DFT results

2H-WSe2 [P63/mmc], N on Se's site next to Nb on W's site, 2H polytype, at the measured lattice, charge -1, Cs symmetry, local vibrational mode: the 2nd highest of 3 by DFT (r2SCAN) → harmonic wavenumber 564 cm-1, harmonic wavenumber (¹⁵N in place of ¹⁴N at the defect's N) 546 cm-1
β-Si3N4(0001) with 6.0 NH2 and 6.0 NH per nm², band of the umbrella of CH3 bonded to O (2 modes per cell) at the reacting site after the step N-H* + Si(nPr)(OMe)3 → N-Si(nPr)(OMe)2* + MeOH, 1.5 nm² cell by r2SCAN+rVV10 (remark: such values missed their lab check in r2SCAN+rVV10; the product may have lower forms) → harmonic wavenumber (intensity-weighted mean) 1468 cm-1
hydroxylated alpha-Al₂O₃ (0001) carrying 15.3 × 10¹⁴ bridging OH/cm², band of the bend of OH bonded to two Al (the 2nd highest in wavenumber of 4 such; 2 modes per cell) at the reacting site before the step Ru(chd)(CO)3 → Ru(chd)(CO)2* + CO (chd = 1,3-cyclohexadiene), 1.4 nm² cell by rev-vdW-DF2 (remark: such values missed their lab check in r2SCAN+rVV10) → harmonic wavenumber (intensity-weighted mean) 902 cm-1
Q³ α-cristobalite SiO₂(101) surface (4.9 SiOH nm⁻²), band of the Si-O stretch of OH bonded to Si (mixed with the bend of OH bonded to Si; motion of the slab's own bonds; 6 modes per cell) at the reacting site before the step O-H* + SiMe2(NMe2)2 → O-SiMe(NMe2)2* + CH4, 1.6 nm² cell by r2SCAN+rVV10 (remark: such values missed their lab check in r2SCAN+rVV10) → harmonic wavenumber (intensity-weighted mean) 916 cm-1, harmonic wavenumber with D in place of H 879 cm-1
clean W(110), band of the antisymmetric Mo-F stretch of F bonded to Mo and W (mixed with the W-F stretch of F bonded to Mo and W; 2 modes per cell) at the reacting site after the step MoF6 → MoF5* + F*, 1.1 nm² cell by rev-vdW-DF2 (remark: such values missed their lab check in r2SCAN+rVV10; the product may have lower forms) → harmonic wavenumber (intensity-weighted mean) 477 cm-1
bare Mo(110), band of the antisymmetric deformation of CH3 bonded to Mo and Si (the higher in wavenumber of 2 such; 2 modes per cell) at the reacting site before the step F* + SiMe3* → SiMe3F (earlier: SiMe3F dissociates at its bond to F), 1.1 nm² cell by rev-vdW-DF2 (remark: such values missed their lab check in r2SCAN+rVV10) → harmonic wavenumber (intensity-weighted mean) 1412 cm-1
Al1 As1, pair made of the H interstitial and an O substitutional on As (Hᵢ–O(As)), charge +2, Cs symmetry, local vibrational mode: the 2nd highest of 7, a bend or wag of H across its bond to O by DFT (r2SCAN) → harmonic wavenumber 1082 cm-1, harmonic wavenumber (64-site cell, one k-point) 1088 cm-1, harmonic wavenumber (D in place of the defect's H) 790 cm-1, harmonic wavenumber (¹⁸O in place of ¹⁶O at the defect's O) 1079 cm-1
(101̄0) surface of AlN with one NH₂ group bonded to each outermost aluminum and one hydrogen atom to each outermost nitrogen, band of the antisymmetric Hf-N stretch of NH2 bonded to Hf (2 modes per cell) at the reacting site before the step N-H* + N-Hf(NH2)3* → (N)2Hf(NH2)2* + NH3 (earlier: HfCl4 binds at N-H and loses Cl as HCl, then NH3 replaces the grafted group's Cl with NH2, releasing HCl (three times)), 0.9 nm² cell by rev-vdW-DF2 (remark: less sure, as it couples to atoms that were held) → harmonic wavenumber (intensity-weighted mean) 526 cm-1
In1 P1, pair made of a Sn substitutional on In and P on the In site (Sn(In)–P(In)), charge +1, Cs symmetry, local vibrational mode: the 2nd highest of 11 by PBEsol at r2SCAN's lattice → harmonic wavenumber (64-site cell, one k-point) 386 cm-1
clean Rh(111), band of the rock of CH3 bonded to O (2 modes per cell) at the reacting site before the step OMe* → O* + CH3* (earlier: OMe is adsorbed alone), 1.0 nm² cell by DFT-PBEsol (remark: such values missed their lab check in r2SCAN+rVV10) → harmonic wavenumber (intensity-weighted mean) 1104 cm-1
clean Si₀.₂₅Ge₀.₇₅(001)-2×1 slab, band of the scissor of SiH2 bonded to C and Si (one mode per cell) at the reacting site after the step SiH3CH3(g) → SiH2CH3* + H* (at the two atoms of one dimer (bare Si and bare Si)), 2.5 nm² cell by rev-vdW-DF2 (remark: the product may have lower forms) → harmonic wavenumber 900 cm-1
amorphous InGaZnO4 with 6.9 OH per nm², band of the scissor of CH2 bonded to C and Zn (one mode per cell) at the reacting site after the step O-H* + ZnEt2 → O-ZnEt* + C2H6, 1.2 nm² cell by DFT-PBEsol (remark: such values missed their lab check in r2SCAN+rVV10; one small patch, and a learned potential made the glass; the product may have lower forms) → harmonic wavenumber 1383 cm-1
clean Cu(111), gain peak (mostly the umbrella of CH3 bonded to Si) in the infrared difference spectrum (after less before, reacting groups only, field normal to the surface, 20 cm-1 line width) of the step SiMe3(NMe2) → SiMe3* + NMe2*, 0.9 nm² cell by r2SCAN+rVV10 (remark: such values missed their lab check in r2SCAN+rVV10; the product may have lower forms) → harmonic wavenumber 1251 cm-1
clean Ru(0001), band of the antisymmetric Ti-Cl stretch of Cl bonded to Ru and Ti (one mode per cell) at the reacting site before the step TiCl2* → TiCl* + Cl* (earlier: TiCl4 dissociates at its bond to Cl, then the fragment gives Cl to the face), 1.0 nm² cell by DFT-PBEsol (remark: such values missed their lab check in r2SCAN+rVV10) → harmonic wavenumber 380 cm-1
Cu2O [Pn-3m], interstitial H, charge +1, Cs symmetry, local vibrational mode: the highest of 6 found about its light atoms, mainly a stretch of O-H by HSE06 at r2SCAN's lattice (remark: the structure may be metastable in r2SCAN) → harmonic wavenumber 3616 cm-1
C-type Y₂O₃, pair made of a Si substitutional on Y and a Ge substitutional on Y (Si(Y)–Ge(Y)), charge 0, C1 symmetry, local vibrational mode: the highest of 4, mainly a stretch of O-Si by RPBE at r2SCAN's lattice (remark: its lab check passed, but had no case like this) → harmonic wavenumber 822 cm-1
H-passivated Si(100)-2×1 surface made up of H–Si–Si–H dimers, band of the rock of CH3 bonded to C (mixed with the symmetric Mo-N stretch of N bonded to C and Mo; the highest in wavenumber of 5 such; one mode per cell) at the reacting site after the step Si-H* + Mo(NtBu)2(NMe2)2 → Si-Mo(NtBu)2(NMe2)* + HNMe2, 1.2 nm² cell by r2SCAN+rVV10 (remark: the product may have lower forms) → harmonic wavenumber 1162 cm-1, harmonic wavenumber with D in place of H 1038 cm-1
Hf1 O4 Zr1 [Pc, no. 7], pair made of a C substitutional on O and an Al substitutional on Hf (C(O)–Al(Hf)), polar orthorhombic phase, Hf and Zr in alternate (001) planes, charge +3, at a 3-fold site of O, C1 symmetry, local vibrational mode: the highest of 3 by DFT (r2SCAN) (remark: its lab check passed, but had no case like this) → harmonic wavenumber 1376 cm-1, harmonic wavenumber (¹³C in place of ¹²C at the defect's C) 1344 cm-1, harmonic wavenumber (¹⁸O in place of ¹⁶O at an O 1.29 Å from the defect's C) 1355 cm-1
GaN(10-10), with one NH2 on each top Ga and one H on each top N, band of the Ga-N stretch of NH2 bonded to Ga (2 modes per cell) at the reacting site before the step N-H* + SiMe3(NMe2) → N-SiMe3* + HNMe2, 1.0 nm² cell by rev-vdW-DF2 → harmonic wavenumber (intensity-weighted mean) 574 cm-1
zinc-blende ZnS(110), with one H2S for each top Zn, a third of them split into SH and H, gain peak (mostly the umbrella of CH3 bonded to Si) in the infrared difference spectrum (after less before, reacting groups only, field normal to the surface, 20 cm-1 line width) of the step S-H* + SiMe3(NMe2) → S-SiMe3* + HNMe2, 1.2 nm² cell by r2SCAN+rVV10 (remark: the product may have lower forms) → harmonic wavenumber 1267 cm-1
baddeleyite (ZrO₂), pair made of a Ca substitutional on Zr and a C substitutional on O (Ca(Zr)–C(O)), charge +4, at a 3-fold site of O, C1 symmetry, local vibrational mode: the 3rd highest of 4, mostly of atoms other than the defect's C by PBEsol at r2SCAN's lattice (remark: its lab check passed, but had no case like this) → harmonic wavenumber 1077 cm-1
amorphous HfO₂ with a surface OH density of 6.7 nm⁻², band of the bend of OH bonded to two Hf (mixed with the Hf-O stretch of OH bonded to two Hf; symmetric Hf-O stretch of OH bonded to two Hf; the 6th highest in wavenumber of 7 such; one mode per cell) at the reacting site after the step O-HfCl3* + H2O → O-HfCl2(OH)* + HCl (earlier: HfCl4 binds at O-H and loses Cl as HCl), 1.2 nm² cell by r2SCAN+rVV10 (remark: such values missed their lab check in r2SCAN+rVV10; one small patch, and a learned potential made the glass; the product may have lower forms) → harmonic wavenumber 579 cm-1
As1 Ga1, pair made of the Li interstitial and a Mg substitutional on Ga (Liᵢ–Mg(Ga)), charge 0, C2v symmetry, local vibrational mode: the 3rd highest of 6 by HSE06 at r2SCAN's lattice → harmonic wavenumber (64-site cell, one k-point) 365 cm-1
4H-SiC(0001) surface with each topmost Si atom terminated by one OH group, band of the antisymmetric C-H stretch of CH3 bonded to N (the lower in wavenumber of 2 such; 7 modes per cell) at the reacting site after the step O-H* + Hf(NMe2)4 → O-Hf(NMe2)3* + HNMe2, 1.0 nm² cell by rev-vdW-DF2 (remark: an idealized termination; the product may have lower forms) → harmonic wavenumber (intensity-weighted mean) 2890 cm-1